{"formula": "CuSb4AlTe8", "sg": "C2/m", "xc": "rev-vdW-DF2", "unit-cell parameter a [angstrom]": 26.79, "cell parameter along the b axis [angstrom]": 4.240, "c-axis length [angstrom]": 7.314, "theoretical density [g/cm^3]": 6.418, "mean nearest-neighbour distance [angstrom]": 2.906, "β angle of the conventional unit cell [deg]": 95.32}